Formula & Case & Method & Remark & C_Q(⁶⁷Zn) [MHz] \\
\hline
underdense amorphous InGaZnO$_{4}$ of density 5.24 g/cm³ & Zn atom (bonded to 3 O and 1 H; to 4 O without the defect; 1.91 Å from the defect) at an O vacancy holding two H (charge 0; as two H on metals; the missing O was bonded to 2 Ga and 1 Zn; nearest metals Ga at 1.9 Å, Zn at 2.1 Å, Ga at 2.2 Å, In at 3.4 Å and Ga at 3.7 Å) & HSE06 on r2SCAN geometries & such values missed their lab check; a learned potential made the glass & 35.2 \\